optB86b-vdW on r2SCAN geometries predicts that Sc migration by the vacancy mechanism in Nb2N (P-31m) (on Nb's site, paired with a vacancy of Nb) (remark: not checked against measurements) has an Eb(solute–vacancy), with Eb > 0 for attraction of -0.03 eV.